Simulation summary

[DFT-LDA] TeAsCl (space group C2/m): computed direct gap E_g,dir = 0.877 eV
[SCAN0] Ca2ZnNSb (space group P2_1/m), (100) in-plane biaxial strain of -1%: computed direct gap E_g,dir = 2.170 eV